DFT results

Task: estimate the DFT (PBEsol) result for Co3 Ge2 Mn1 [No. 164].
Answer: average transport spin polarization P (phonon scattering only) 94 %, phonon-limited current spin polarization P, maximized over direction 95 %, magnitude of the mean phonon-limited current spin polarization 94 % and electron-phonon resistivity at room temperature along the direction of highest conductivity 17.88 μΩ cm

Q: What does DFT (PBEsol) give for Mn2Co5SiB2 [P4/mbm]?
A: The average transport spin polarization P (phonon scattering only) is 81 %, the phonon-limited current spin polarization P, maximized over direction is 90 %, the magnitude of the mean phonon-limited current spin polarization is 81 % and the electron-phonon resistivity at room temperature along the direction of highest conductivity is 49.17 μΩ cm.

Q: What does DFT (PBEsol) give for Ni24 Pt5 [No. 217]?
A: The average transport spin polarization P (phonon scattering only) is 96 %, the phonon-limited current spin polarization P, maximized over direction is 96 %, the magnitude of the mean phonon-limited current spin polarization is 96 % and the electron-phonon resistivity at room temperature along the direction of highest conductivity is 12.71 μΩ cm.

Q: What does DFT (PBEsol) give for Fe4 Mn1 Ti1 [No. 216]?
A: The average transport spin polarization P (phonon scattering only) is -13 %, the phonon-limited current spin polarization P, maximized over direction is 13 %, the magnitude of the mean phonon-limited current spin polarization is 13 % and the electron-phonon resistivity at room temperature along the direction of highest conductivity is 22.34 μΩ cm.

Q: What does DFT (PBEsol) give for Al1 Co4 Mn3 [No. 139]?
A: The average transport spin polarization P (phonon scattering only) is 100 %, the phonon-limited current spin polarization P, maximized over direction is 100 %, the magnitude of the mean phonon-limited current spin polarization is 100 % and the electron-phonon resistivity at room temperature along the direction of highest conductivity is 32.69 μΩ cm.

Q: What does DFT (PBEsol) give for Ge1 Mn1 Ni6 [No. 123]?
A: The average transport spin polarization P (phonon scattering only) is 77 %, the phonon-limited current spin polarization P, maximized over direction is 77 %, the magnitude of the mean phonon-limited current spin polarization is 77 % and the electron-phonon resistivity at room temperature along the direction of highest conductivity is 8.97 μΩ cm.

Q: What does DFT (PBEsol) give for Fe1 Pd2 Pt5 [No. 139]?
A: The average transport spin polarization P (phonon scattering only) is 28 %, the phonon-limited current spin polarization P, maximized over direction is 38 %, the magnitude of the mean phonon-limited current spin polarization is 28 % and the electron-phonon resistivity at room temperature along the direction of highest conductivity is 10.08 μΩ cm.

Q: What does DFT (PBEsol) give for CoPt3 [Pm-3m]?
A: The average transport spin polarization P (phonon scattering only) is 31 %, the phonon-limited current spin polarization P, maximized over direction is 31 %, the magnitude of the mean phonon-limited current spin polarization is 31 % and the electron-phonon resistivity at room temperature along the direction of highest conductivity is 7.67 μΩ cm.

Q: What does DFT (PBEsol) give for As2 Ba2 Mn1 O2 Zn2 [No. 139]?
A: The average transport spin polarization P (phonon scattering only) is 20 %, the phonon-limited current spin polarization P, maximized over direction is 66 %, the magnitude of the mean phonon-limited current spin polarization is 20 % and the electron-phonon resistivity at room temperature along the direction of highest conductivity is 45.04 μΩ cm.

Q: What does DFT (PBEsol) give for Co4Pt5 [I4/mmm]?
A: The average transport spin polarization P (phonon scattering only) is 81 %, the phonon-limited current spin polarization P, maximized over direction is 81 %, the magnitude of the mean phonon-limited current spin polarization is 81 % and the electron-phonon resistivity at room temperature along the direction of highest conductivity is 6.47 μΩ cm.

Task: estimate the DFT (PBEsol) result for kagome Fe$_{3}$Sn$_{2}$ [No. 166].
Answer: average transport spin polarization P (phonon scattering only) 56 %, phonon-limited current spin polarization P, maximized over direction 76 %, magnitude of the mean phonon-limited current spin polarization 56 % and electron-phonon resistivity at room temperature along the direction of highest conductivity 46.35 μΩ cm

Q: What does DFT (PBEsol) give for awaruite (FeNi$_{3}$)?
A: The average transport spin polarization P (phonon scattering only) is 92 %, the phonon-limited current spin polarization P, maximized over direction is 92 %, the magnitude of the mean phonon-limited current spin polarization is 92 % and the electron-phonon resistivity at room temperature along the direction of highest conductivity is 2.05 μΩ cm.

Task: estimate the DFT (PBEsol) result for A-site-ordered perovskite BaLaCo$_{2}$O$_{6}$.
Answer: average transport spin polarization P (phonon scattering only) 49 %, phonon-limited current spin polarization P, maximized over direction 51 %, magnitude of the mean phonon-limited current spin polarization 49 % and electron-phonon resistivity at room temperature along the direction of highest conductivity 32.27 μΩ cm

Task: estimate the DFT (PBEsol) result for B4 Fe9 Ir3 [No. 6].
Answer: average transport spin polarization P (phonon scattering only) 56 %, phonon-limited current spin polarization P, maximized over direction 84 %, magnitude of the mean phonon-limited current spin polarization 56 % and electron-phonon resistivity at room temperature along the direction of highest conductivity 76.38 μΩ cm

Q: What does DFT (PBEsol) give for FeNiPt2 [P4/mmm]?
A: The average transport spin polarization P (phonon scattering only) is 84 %, the phonon-limited current spin polarization P, maximized over direction is 85 %, the magnitude of the mean phonon-limited current spin polarization is 84 % and the electron-phonon resistivity at room temperature along the direction of highest conductivity is 4.07 μΩ cm.

Task: estimate the DFT (PBEsol) result for Fe2Pt5 [C2/c].
Answer: average transport spin polarization P (phonon scattering only) 84 %, phonon-limited current spin polarization P, maximized over direction 87 %, magnitude of the mean phonon-limited current spin polarization 84 % and electron-phonon resistivity at room temperature along the direction of highest conductivity 18.20 μΩ cm

Q: What does DFT (PBEsol) give for Fe3Pt [Fm-3m]?
A: The average transport spin polarization P (phonon scattering only) is 92 %, the phonon-limited current spin polarization P, maximized over direction is 92 %, the magnitude of the mean phonon-limited current spin polarization is 92 % and the electron-phonon resistivity at room temperature along the direction of highest conductivity is 3.67 μΩ cm.

Task: estimate the DFT (PBEsol) result for Fe2 Sc1 [No. 227].
Answer: average transport spin polarization P (phonon scattering only) -37 %, phonon-limited current spin polarization P, maximized over direction 37 %, magnitude of the mean phonon-limited current spin polarization 37 % and electron-phonon resistivity at room temperature along the direction of highest conductivity 20.80 μΩ cm

Task: estimate the DFT (PBEsol) result for Co7 Pd1 [No. 187].
Answer: average transport spin polarization P (phonon scattering only) 95 %, phonon-limited current spin polarization P, maximized over direction 97 %, magnitude of the mean phonon-limited current spin polarization 95 % and electron-phonon resistivity at room temperature along the direction of highest conductivity 2.71 μΩ cm

Task: estimate the DFT (PBEsol) result for CaCo2P2 [I4/mmm].
Answer: average transport spin polarization P (phonon scattering only) -21 %, phonon-limited current spin polarization P, maximized over direction 22 %, magnitude of the mean phonon-limited current spin polarization 21 % and electron-phonon resistivity at room temperature along the direction of highest conductivity 14.87 μΩ cm

Q: What does DFT (PBEsol) give for Co8 Fe1 Hf3 [No. 160]?
A: The average transport spin polarization P (phonon scattering only) is 56 %, the phonon-limited current spin polarization P, maximized over direction is 71 %, the magnitude of the mean phonon-limited current spin polarization is 56 % and the electron-phonon resistivity at room temperature along the direction of highest conductivity is 66.49 μΩ cm.

Q: What does DFT (PBEsol) give for Mn1 Ni3 Sc2 [No. 194]?
A: The average transport spin polarization P (phonon scattering only) is 8 %, the phonon-limited current spin polarization P, maximized over direction is 10 %, the magnitude of the mean phonon-limited current spin polarization is 8 % and the electron-phonon resistivity at room temperature along the direction of highest conductivity is 22.04 μΩ cm.

Task: estimate the DFT (PBEsol) result for Co2 Fe3 [No. 139].
Answer: average transport spin polarization P (phonon scattering only) 91 %, phonon-limited current spin polarization P, maximized over direction 92 %, magnitude of the mean phonon-limited current spin polarization 91 % and electron-phonon resistivity at room temperature along the direction of highest conductivity 2.34 μΩ cm

Q: What does DFT (PBEsol) give for Co3 Fe1 [No. 225]?
A: The average transport spin polarization P (phonon scattering only) is 91 %, the phonon-limited current spin polarization P, maximized over direction is 91 %, the magnitude of the mean phonon-limited current spin polarization is 91 % and the electron-phonon resistivity at room temperature along the direction of highest conductivity is 3.66 μΩ cm.